We ran ωB97M-V//ωB97X-D3(BJ) on the gas-phase dissociation WMe⁻ → W⁻ + CH3 (remark: not checked against measurements) and found that its energy change on dissociation at 0 K is 2.56 eV.

When HfF2Cl⁻ formation by gas-phase elimination of atomic F from HfF3Cl⁻ is calculated with ωB97M-V//ωB97X-D3(BJ) (remark: not checked against measurements), the energy change on dissociation at 0 K is 6.24 eV.

We ran ωB97M-V//ωB97X-D3(BJ) on the gas-phase dissociation Si(OMe)⁺ → Si⁺ + OCH3 (remark: not checked against measurements) and found that its energy change on dissociation at 0 K is 6.41 eV.

When MnO2⁻ formation by gas-phase elimination of atomic O from MnO3⁻ is calculated with ωB97M-V//ωB97X-D3(BJ) (remark: not checked against measurements; unsure, as CCSD(T) disagrees; the double hybrid and the other functionals disagree), the energy change on dissociation at 0 K is 4.75 eV.

We ran ωB97M-V//ωB97X-D3(BJ) on the reaction TiF⁺(g) → Ti⁺(g) + F(g) (remark: not checked against measurements; unsure, as CCSD(T) disagrees) and found that its energy change on dissociation at 0 K is 5.52 eV.

We ran ωB97M-V//ωB97X-D3(BJ) on the gas-phase dissociation SbH2(OMe)⁻ → SbH2⁻ + OCH3 (remark: not checked against measurements) and found that its energy change on dissociation at 0 K is 1.36 eV.

When the unimolecular decomposition of the free MoHF cation to F + MoH⁺ is calculated with ωB97M-V//ωB97X-D3(BJ) (remark: not checked against measurements), the energy change on dissociation at 0 K is 4.13 eV.

We ran ωB97M-V//ωB97X-D3(BJ) on the gas-phase dissociation HN3⁺ → N2 + NH⁺ (parent molecule: hydrazoic acid) (remark: not checked against measurements; a ground state's spin is unsure) and found that its energy change on dissociation at 0 K is 3.47 eV.

When the gas-phase dissociation ZrCl3(NHtBu)⁺ → ZrCl2(NHtBu)⁺ (rearranged) + Cl is calculated with ωB97M-V//ωB97X-D3(BJ) (remark: not checked against measurements), the energy change on dissociation at 0 K is 2.84 eV.

We ran ωB97M-V//ωB97X-D3(BJ) on the gas-phase dissociation ZrCl2(OMe)2⁺ → ZrCl(OMe)2⁺ + Cl (remark: not checked against measurements) and found that its energy change on dissociation at 0 K is 1.59 eV.

We ran ωB97M-V//ωB97X-D3(BJ) on the gas-phase dissociation AlH2(OtBu)⁺ → AlH(OtBu) + H⁺ (remark: not checked against measurements) and found that its energy change on dissociation at 0 K is 7.82 eV.

When the gas-phase dissociation TiCpCl⁻ → TiCl + Cp⁻ is calculated with ωB97M-V//ωB97X-D3(BJ) (remark: not checked against measurements; a ground state's spin is unsure), the energy change on dissociation at 0 K is 3.28 eV.

When the gas-phase dissociation Htfac⁺ (rearranged) → CH3C(O)CHCCF3 + OH⁺ (parent molecule: trifluoroacetylacetone (enol)) is calculated with ωB97M-V//ωB97X-D3(BJ) (remark: not checked against measurements), the energy change on dissociation at 0 K is 8.85 eV.

We ran ωB97M-V//ωB97X-D3(BJ) on Ga(OH)2⁻ formation by gas-phase elimination of atomic H from GaH(OH)2⁻ (remark: not checked against measurements) and found that its energy change on dissociation at 0 K is 1.50 eV.

When the gas-phase fragmentation of precursor ion WCl5(AsH3)⁺ to product ion WCl5⁺ and neutral AsH3 is calculated with ωB97M-V//ωB97X-D3(BJ) (remark: not checked against measurements; far from the other functionals), the energy change on dissociation at 0 K is 0.97 eV.

We ran ωB97M-V//ωB97X-D3(BJ) on the gas-phase dissociation Sn(NHMe)4⁻ → Sn(NHMe)3⁻ + NHMe (remark: not checked against measurements) and found that its energy change on dissociation at 0 K is 0.80 eV.

When the gas-phase dissociation MoCl5(NH2)⁺ (rearranged) → MoCl5 + NH2⁺ is calculated with ωB97M-V//ωB97X-D3(BJ) (remark: not checked against measurements), the energy change on dissociation at 0 K is 3.88 eV.

When the gas-phase dissociation SiHBr3⁺ → SiHBr2 + Br⁺ is calculated with ωB97M-V//ωB97X-D3(BJ) (remark: not checked against measurements), the energy change on dissociation at 0 K is 5.26 eV.

When the gas-phase fragmentation of precursor ion Co(CO)(NO)(PF3)⁺ to product ion Co(CO)(PF3)⁺ and neutral NO is calculated with ωB97M-V//ωB97X-D3(BJ) (remark: not checked against measurements; spin-contaminated), the energy change on dissociation at 0 K is 0.94 eV.

We ran ωB97M-V//ωB97X-D3(BJ) on the gas-phase reaction GeH2Br⁻ → GeH2 + Br⁻ (remark: not checked against measurements) and found that its energy change on dissociation at 0 K is 1.53 eV.

When the gas-phase dissociation MoCpCl(CO)2⁻ → MoCl(CO)2 + Cp⁻ is calculated with ωB97M-V//ωB97X-D3(BJ) (remark: not checked against measurements; a ground state's spin is unsure), the energy change on dissociation at 0 K is 4.31 eV.

When the gas-phase dissociation CrO2F⁺ → CrO2 + F⁺ is calculated with ωB97M-V//ωB97X-D3(BJ) (remark: not checked against measurements; the double hybrid and the other functionals disagree; unsure, as CCSD(T) disagrees), the energy change on dissociation at 0 K is 11.01 eV.

When the gas-phase dissociation YCl2(OiPr)⁺ → YCl2⁺ + OiPr is calculated with ωB97M-V//ωB97X-D3(BJ) (remark: not checked against measurements), the energy change on dissociation at 0 K is 2.29 eV.

When the gas-phase dissociation HfF2(OH)2⁺ → HfF2(OH)⁺ + OH is calculated with ωB97M-V//ωB97X-D3(BJ) (remark: not checked against measurements), the energy change on dissociation at 0 K is 1.73 eV.